Simulation summary

| Crystal | Symmetry | Case | observed | Method | Remark | Result |
|---|---|---|---|---|---|---|
| CuCoZr$_{2}$ | #6 | - | - | PET-OMat-S (machine-learned potential) | - | ΔE$_{f}$ -0.25 eV/atom |
| NbVO$_{4}$ | #65 | (100) in-plane biaxial strain of +1%, no out-of-plane cell relaxation | - | DFT (PBE) | - | electronic density of states near the Fermi level (within about 0.2 eV) 0.575 states/eV per atom; spin polarisation of the electronic states near the Fermi level 87.35 %; largest atomic spin magnetic moment 1.647 μB; strain energy 2.979 meV atom⁻¹; average in-plane normal stress (+ tensile, − compressive) 4.570 GPa |
| platinum(IV) oxide | #225 | - | PtO2 (phase not stated): formation enthalpy -133.3 kJ/mol | rSCAN | doubtful: it includes the strain energy of another functional's geometry | ΔE$_{f}$ -0.08 eV/atom |
| 2H-SiC | P63mc | -0.5% biaxial strain in the (0001) plane | - | GFN1-xTB (tight binding) | - | strain energy 0.875 meV atom⁻¹; average in-plane normal stress (+ tensile, − compressive) -2.499 GPa |
| Sb2Se2Te | R-3m | +1% biaxial strain in the (0001) plane | - | PBE+D3 | - | strain energy 1.429 meV atom⁻¹; average in-plane normal stress (+ tensile, − compressive) 0.783 GPa |
| Hf$_{2}$SrBaO$_{6}$ | #44 | - | - | MS2 | doubtful: it includes the strain energy of another functional's geometry | ΔE$_{f}$ -3.54 eV/atom |
| MoWS4 | P-6m2 | +0.8% biaxial strain in the (0001) plane | - | GFN1-xTB (tight binding) | doubtful: it relaxed to a cell whose proportions differ from the given one's by over 8% | conduction-band effective mass 0.82 m_e |
| Ag5As | R32 | +1.6% biaxial strain in the (0001) plane | - | DFT (PBEsol) | - | perpendicular strain ε$_{⊥}$ along the (0001) normal -1.643 % |
| MoCrN$_{2}$ | #194 | P-3m1 chemical order, 25% hetero-pairs | - | r2SCAN meta-GGA | doubtful | calculated VBM–CBM gap 0.00 eV |
| Ni$_{8}$Co$_{15}$Hf$_{6}$ | #225 | - | - | DFT (PBE) | - | volume per atom 12.8 Å³/atom |
| MnFe2Ni3 | C2/m | -3% uniaxial strain along [100] | - | MACE-MPA-0 (machine-learned potential) | - | volume per atom 11.3 Å³/atom |
| copper monoselenide | #129 | +1.6% uniaxial deformation along [110], cell otherwise fixed | - | DFT-LDA | - | electronic density of states near the Fermi level (within about 0.2 eV) 0.687 states/eV per atom; average band velocity magnitude at E$_{F}$ 4.657 10⁵ m/s |
| Al$_{3}$As$_{2}$PO$_{12}$ | #5 | +1.6% [001] uniaxial strain | - | DFT (PBE) | - | unit cell dimension a 8.778 angstrom; lattice parameter b 5.131 angstrom; c-axis length 11.54 angstrom; mass per unit volume 2.900 g/cc; mean nearest-neighbour distance 1.668 angstrom; min. O–1NN distance 1.538 angstrom |
| In$_{2}$B$_{2}$P$_{3}$As | #25 | -0.75% equibiaxial strain in (100) | - | DFT (PBEsol) | doubtful | electronic density of states near the Fermi level (within about 0.2 eV) 0.061 states/eV per atom |
| VTaO$_{4}$ | #113 | without spin polarization | - | DFT (PBEsol) | - | volume per atom 10.7 Å³/atom |
| WNbS$_{2}$Se$_{2}$ | - | two-dimensional crystal, under an in-plane biaxial strain of +1.5% | - | GFN1-xTB (tight binding) | - | electronic density of states near the Fermi level (within about 0.2 eV) 0.799 states/eV per atom; strain energy 4.309 meV atom⁻¹; avg. in-plane σ$_{2D}$ (tension > 0) 1.314 N/m |
| V$_{2}$ScN$_{2}$Br | #187 | +1.5% [1-100] uniaxial strain | - | PW91 | - | volume per atom 13.3 Å³/atom |
| MoZrSe$_{4}$ | #10 | - | - | rVV10 | - | calculated VBM–CBM gap 0.00 eV |
| Al$_{2}$PbS$_{4}$ | #66 | - | - | DFT (PBEsol) | - | maximum distance from Al to its first-shell neighbors 2.293 angstrom |
| AlMoPt2 | Pmm2 | - | - | MACE-MPA-0 (machine-learned potential) | - | shear modulus (VRH average) 82.16 GPa; modulus of elasticity (Hill average) 221.8 GPa; Poisson's ratio (Hill) 0.350; polycrystalline P-wave velocity 5.005 km s⁻¹; transverse sound velocity v$_{t}$ of the polycrystalline aggregate 2.405 km s⁻¹; Debye temperature from elastic constants 326.5 K |
| Zr$_{2}$Ti$_{3}$N$_{5}$ | #166 | - | - | DFT (PBEsol) | - | electronic density of states near the Fermi level (within about 0.2 eV) 0.380 states/eV per atom |
| 2H-molybdenum(IV) telluride | - | (0001) in-plane biaxial strain of +2%, no out-of-plane cell relaxation | - | DFT-LDA | - | strain energy 10.30 meV atom⁻¹; average in-plane normal stress (+ tensile, − compressive) 3.199 GPa |
| PbCsClBr$_{2}$ | #123 | - | - | PBE+D3(BJ) | - | volume per atom 39.8 Å³/atom |
| HgCdS$_{2}$ | #31 | lattice parameters set to CdHgSe$_{2}$ values | - | DFT (PBE) | - | bulk elastic modulus 25 GPa |